First-principles data

| Compound | Symmetry | Case | Theory | Remark | Result |
|---|---|---|---|---|---|
| Mo4Cr4CN7 | P3m1 | (0001) biaxial strain, ε = +0.8% | PBE | doubtful | density of electronic states g(E) within roughly 0.4 eV on either side of the Fermi level 0.595 states/eV per atom; elastic strain energy 2.420 meV atom⁻¹; ⟨σ∥⟩ (tension positive) 5.194 GPa |
| TaSSe | P63mc | - | r²SCAN | doubtful | density of electronic states g(E) within roughly 0.4 eV on either side of the Fermi level 0.607 states/eV per atom |
| RuCuAl4 | P21/m | +3% uniaxial strain along [001] | PBE | - | density of electronic states g(E) within roughly 0.4 eV on either side of the Fermi level 0.410 states/eV per atom |
| MgPb2Hg3S6 | P4/mmm | - | PBE | doubtful | density of electronic states g(E) within roughly 0.4 eV on either side of the Fermi level 0.240 states/eV per atom |
| TaWMo2Te8 | P3m1 | - | vdW-DF2 | - | density of electronic states g(E) within roughly 0.4 eV on either side of the Fermi level 0.253 states/eV per atom |
| Tl6Sb5Bi | P-4m2 | - | PBE+D3(BJ) | doubtful | density of electronic states g(E) within roughly 0.4 eV on either side of the Fermi level 0.224 states/eV per atom |
| CuGe2N3 | Cmc2_1 | (001) in-plane biaxial strain of -2.4%, no out-of-plane cell relaxation | PBEsol | - | density of electronic states g(E) within roughly 0.4 eV on either side of the Fermi level 0.029 states/eV per atom |
| HfNb3O8 | Immm | pressure: 12 GPa | r²SCAN | - | density of electronic states g(E) within roughly 0.4 eV on either side of the Fermi level 0.407 states/eV per atom |